Simulation summary

| Formula | Case | Theory | Shortest distance from the molecule's Al to an inhibitor's N [Å] | Height of the precursor's Al above the undisturbed layer's top heavy atom [Å] | Net Bader charge of the adsorbed molecule [e] |
|---|---|---|---|---|---|
| bare Mo(110) | triethylaluminium adsorbed on a full inhibitor layer of aniline (bound by aniline → C6H6N* + ½ H2; 2.6 per nm²), 1.54 nm² cell | r²SCAN+rVV10 | 2.09 | 2.1 | 0.01 |